Simulation summary

crystal, case, theory, density of states within about 0.4 eV of the Fermi energy [states/eV per atom]
B2 RhIn, "substitutional Ge impurity at the In site, 1 of 16 replaced", DFT (PBEsol), 0.547
B2 TiRu, "substitutional Ag impurity at the Ti site, 1 of 16 replaced", r2SCAN+SOC, 0.332